First-principles data

indium sulfide (InS) in Pnnm; DFT (r2SCAN); ε(0) 13.6